Within DFT-PBEsol, a Si atom occupying an In lattice site in AlInO3 [R32, rhombohedral] (1 of 8 replaced) (remark: doubtful) is found to have an energy of substitution of -1.29 eV.
A Sb atom occupying a Ge lattice site (next to 3 Si and 1 Sn) in SnSi5C4Ge2 [R3, rhombohedral] (1 of 4 replaced) was studied in DFT-PBEsol, where its energy of substitution equals 1.49 eV.
A B atom occupying a C lattice site (site 4 of 4) in Si2C3 [I-4m2, tetragonal] (1 of 30 replaced) was studied in PBE+D3(BJ) (remark: doubtful: it includes the strain energy of another functional's geometry), where its energy of substitution equals 2.53 eV.
A Pb atom occupying a Sb lattice site in Mn2CaSb2 [P-3m1, trigonal] (1 of 12 replaced) was studied in DFT-PBEsol (remark: doubtful: it includes the strain energy of another functional's geometry), where its energy of substitution equals 1.32 eV.